Computed values

Crystal	Symmetry	System	Functional	Result
tetragonal TiH₂ (titanium hydride)	I4/mmm, tetragonal	at the lattice parameters of HfH₂	r2SCAN	density of states within about 0.2 eV of the Fermi level 0.283 states/eV per atom; mean Fermi velocity 2.973 10⁵ m/s
CrB-type niobium monoboride	-	uniaxial [010] strain of +0.5%	PBE	density of states within about 0.2 eV of the Fermi level 0.241 states/eV per atom; mean Fermi velocity 5.889 10⁵ m/s
rock-salt LaTe	Fm-3m	-	PBEsol	density of states within about 0.2 eV of the Fermi level 0.679 states/eV per atom; mean Fermi velocity 6.550 10⁵ m/s; shear modulus (Hill average) 23.19 GPa; Young's modulus (Hill average) 61.90 GPa; elastic constant C11 161.3 GPa; elastic constant C12 12.97 GPa
Nb (niobium)	-	at 4 GPa	r2SCAN	density of states within about 0.2 eV of the Fermi level 1.447 states/eV per atom; mean Fermi velocity 5.889 10⁵ m/s